Simulation summary

Within r²SCAN+SOC, the (110) BiNbZr2 surface [P4/mmm, No. 123] (15.5 Å thick film) is found to have an electron work function of 4.05 eV.
Within HSEsol, ErSeO3Cl [Pnma] (remark: doubtful) is found to have a theoretical E_gap of 5.58 eV.
the (0001) Au2CuZn4 surface [R-3m, No. 166] (20.4 Å thick film) was studied in r²SCAN (remark: doubtful), where its electron work function equals 4.25 eV.
the (101) Ca3Mg4 surface [I4/mmm, No. 139] (3.7 Å thick film) was studied in WC, where its near-Fermi-level density of states (DOS, window half-width ≈ 0.2 eV) equals 0.807 states/eV per atom.
Within rev-vdW-DF2, substitutional Bi on the Se site (next to 2 Ti and 1 Zr) in ordered Zr0.5Ti0.5Se2 [P2/m, No. 10] (substitution level 1/16) is found to have a near-Fermi-level density of states (DOS, window half-width ≈ 0.4 eV) of 0.406 states/eV per atom.
Ca substituting for Mg in MgIn7 [Fm-3m] (1 in 4) was studied in HSE, where its energy of substitution equals -1.07 eV.
The (110) surface of Mn2CoAl [P4mm] (8.0 Å film) was studied in HSE (remark: doubtful: it includes the strain energy of another functional's geometry), where its surface energy equals 1.25 J m-2.
Within HSE, a neutral Ta vacancy (next to 12 Co, 3 Ta and 1 W) in Ta2NbWCo8 [P3m1] (36-atom cell, from the pure elements) (remark: doubtful: it includes the strain energy of another functional's geometry) is found to have a formation energy E_f of 2.01 eV.
Substitutional Ni on the Cu site in Al3Cu2La3 [P21/m, No. 11] (substitution level 1/8) was studied in GGA-PBEsol, where its near-Fermi-level density of states (DOS, window half-width ≈ 0.4 eV) equals 0.775 states/eV per atom.
Within r²SCAN, substitutional Pb on the Mg site (site 3 of 3) in Hf3Mg5 [P4/mmm, No. 123] (substitution level 1/20) is found to have a near-Fermi-level density of states (DOS, window half-width ≈ 0.4 eV) of 0.625 states/eV per atom.
Within r²SCAN50, BeHg3S3Te [Amm2, No. 38] is found to have a theoretical E_gap of 3.22 eV.
HfOZr2 [C2, No. 5] was studied in GGA-PBEsol, where its mean atomic volume equals 17.2 Å³ per atom.